First-principles data

## BaMg2P2O8 (P-3), under biaxial strain of -1% in the (0001) plane
SevenNet-0 (machine-learned potential) results
mean atomic volume: 16 Å³/atom

## IrNiCuAl2 (P3m1), under 3 GPa pressure
r2SCAN results
electronic density of states near the Fermi level (within about 0.2 eV): 0.428 states/eV per atom

## SnC (tin carbide) (P3m1)
PBEsol results
mean atomic volume: 16 Å³/atom

## CsO2Cl (Cmcm), -1.5% biaxial strain in the (100) plane
r²SCAN0 results
computed minimum direct energy gap: 5.572 eV